DFT results

r2SCAN+rVV10 run on bare CoSi2(111), ending in a Si-Co-Si trilayer, surface Si atom (bonded to 3 Co and 3 Si, and to Br of the adsorbate; level with the adsorbate-free surface's top heavy atom) beside reacted HBr (split into Br (on Co and Si) and H (on Co)), coverage 0.91 per nm² (remark: other products may be lower) finished: minimum Si–Co bond length = 2.22 angstrom, largest bonded Si–Co distance = 2.31 angstrom, length of the shortest silicon–silicon bond = 2.58 angstrom, max. Si-Si bond distance = 2.59 angstrom, Si(surface)-Br(adsorbate) bond distance = 2.35 angstrom